First-principles data

At the ωB97M-V/SMD//B3LYP-D4 level, the second transition state in the aqueous cleavage of the Si-O bond of Si(CH3)2(OH)-OSiH3 (a cluster model of a low-k organosilicate) by HF with HCl (3 further explicit waters, etchant at 1 mol/L, its parts already together, associative path; at this point: H transfer) shows a Si–O(leaving group) Wiberg bond index of 0.57, an intrinsic atomic orbital (IAO) charge on the Si center of 1.71 e and an IAO charge on the leaving O of -0.86 e.
At the ωB97M-V/SMD//B3LYP-D4 level, the third intermediate in the aqueous cleavage of the Si-O bond of Si(OH)2F-OH by water (3 further explicit waters, in pure water, associative path; at this point: adduct) shows a Si–O(leaving group) Wiberg bond index of 0.40, an intrinsic atomic orbital (IAO) charge on the Si center of 1.93 e and an IAO charge on the leaving O of -0.72 e.